First-principles data

## LuAgSn (P-62m)
r²SCAN results
electrons per atom (filled shells, Sn 5s): 1.3
band centre from the Fermi level (filled shells, Sn 5s): -8.15 eV
electrons per atom (filled shells, Sn 5p): 3.3
band centre from the Fermi level (filled shells, Sn 5p): -2.85 eV

## Ti3Ir3Ge2Si (P-62m)
r²SCAN results
mean interband ε2 from 800 to 2500 nm: 30

## La2Ag3GaAl4 (P-4m2)
r²SCAN results
plasma frequency: 4.61 eV
rms Fermi velocity: 6.58 ×10⁵ m/s
resistivity times mean free path: 15.9 ×10⁻¹⁶ Ω m²
lowest plasma frequency: 3.62 eV
highest plasma frequency: 5.03 eV
resistivity times mean free path along best axis: 13.3 ×10⁻¹⁶ Ω m²

## C22H14N4O4 (P-1)
r2SCAN+rVV10 results
shear modulus: 7.1 GPa
Young's modulus: 18.5 GPa
Poisson ratio: 0.30
density: 1.49 g/cm³
hydrostatic bulk modulus: 11.6 GPa
universal anisotropy index: 16

## C29H35NO6 (P1)
r2SCAN+rVV10 results
mean Bader basin volume (C): 9.4 Å³
mean Bader basin volume (H): 6.7 Å³
mean Bader basin volume (O): 15.3 Å³
mean Bader basin volume (N): 10.8 Å³

## NbPd2Al3 (P4/mmm)
r²SCAN results
mean Bader charge (Nb): 0.05 e
mean Bader charge (Pd): -1.87 e
mean Bader charge (Al): 1.23 e

## FrRb2As (Cmcm)
r2SCAN+rVV10 results
interband ε2 (3 eV): 4.5
interband ε2 (5 eV): 2.6

## HfZrMoAu (P4mm)
r²SCAN results
shear modulus: 45.9 GPa
Young's modulus: 125 GPa
Poisson ratio: 0.36
density: 12.3 g/cm³
hydrostatic bulk modulus: 153 GPa
universal anisotropy index: 0.19

## MnPd3Pt (Cmcm)
r²SCAN results
resistivity times mean free path along worst axis: 17.3 ×10⁻¹⁶ Ω m²

## Sr2Cu4SnSb3 (P-4m2)
r²SCAN results
states at Fermi level with spin-orbit coupling: 0.32 per eV per atom

## Ba5Bi3 (P6_3/mcm)
r2SCAN+rVV10 results
shear modulus: 16.0 GPa
Young's modulus: 40.0 GPa
Poisson ratio: 0.25
density: 6.18 g/cm³
hydrostatic bulk modulus: 25.2 GPa
universal anisotropy index: 0.68
measured: density 6.31 g/cm³ (Mn5Si3 type, X-ray diffraction)

## RbAlTe2 (I4/mcm)
r2SCAN+rVV10 results
hole mass (in the ab plane): 0.70 m_e
hole mass (along c): 1.0 m_e

## La3Ni2P2N3 (I4/mmm)
r²SCAN results
states at the Fermi level per eV per atom of its element (La 5d): 0.36
states at the Fermi level per eV per atom of its element (La 4f): 0.075
states at the Fermi level per eV per atom of its element (Ni 3d): 0.59
states at the Fermi level per eV per atom of its element (P 3p): 0.24
states at the Fermi level per eV per atom of its element (N 2p): 0.083

## Fe5GeB2 (I4/mcm)
r²SCAN results
mean Bader basin volume (Fe): 10.2 Å³
mean Bader basin volume (Ge): 14.4 Å³
mean Bader basin volume (B): 8.3 Å³

## C20H36N4O4P2S4 (P-1)
r2SCAN+rVV10 results
electrons per atom (filled shells, O 2p): 4.6
band centre from the valence band top (filled shells, O 2p): -5.22 eV
electrons per atom (filled shells, N 2p): 3.6
band centre from the valence band top (filled shells, N 2p): -6.15 eV
electrons per atom (filled shells, S 3p): 4.5
band centre from the valence band top (filled shells, S 3p): -1.65 eV

## C16H10Se4 (P2_1/c)
r2SCAN+rVV10 results
electron mass (along b): 1.7 m_e
electron mass (at 8° from [10−1]): 2.3 m_e
electron mass (at 23° from the normal to the ab plane): 6.3 m_e